DFT results

Task: estimate the PBEsol+SOC result for a film, in (111) orientation, of Tl3Sr (about 8 Å thick, with calcium in place of the outermost strontium) (remark: doubtful: the k-mesh, or the interpolation on it, may be too coarse).
Answer: electronic density of states near the Fermi level (within about 0.2 eV) 0.637 states/eV per atom

Task: estimate the PBEsol result for the (001) surface plane of Mo6Nb5Ti (space group No. 71) (slab thickness = 20.3 Å).
Answer: electronic density of states near the Fermi level (within about 0.2 eV) 0.840 states/eV per atom

Q: What does LDA give for the (10-10) surface plane of Sn3NiRh2La3 (space group No. 189) (slab thickness = 19.4 Å)?
A: The electronic density of states near the Fermi level (within about 0.2 eV) is 0.622 states/eV per atom.

Q: What does r2SCAN give for CuMn4Ti5 (space group No. 123) (remark: doubtful)?
A: The electronic density of states near the Fermi level (within about 0.2 eV) is 0.921 states/eV per atom, the spin polarization near the Fermi level is -48.67 % and the maximum atom-resolved spin moment is 2.358 μ_B.

Task: estimate the HSE06 result for a film, in (001) orientation, of GaInCa3 (~8 Å thick ({110} of the parent tetragonal lattice)).
Answer: electronic density of states near the Fermi level (within about 0.2 eV) 0.619 states/eV per atom

Task: estimate the r2SCAN result for the (001) surface plane of Al8Rh2Fe (space group No. 71) (slab thickness = 10.7 Å) (remark: not the ground state; doubtful).
Answer: electronic density of states near the Fermi level (within about 0.2 eV) 0.272 states/eV per atom

Q: What does HISS give for ZnPd2Ba6 (space group No. 162)?
A: The electronic density of states near the Fermi level (within about 0.2 eV) is 0.482 states/eV per atom.

Q: What does PBEsol give for the (100) surface plane of CuNiLaSi2 (space group No. 129) (slab thickness = 6.1 Å)?
A: The electronic density of states near the Fermi level (within about 0.2 eV) is 0.686 states/eV per atom.